Formula  Space group  Method  net magnetization [Bohr magnetons per atom]
LiCu3Hf2O6  C2/m  r2SCAN+U  0.00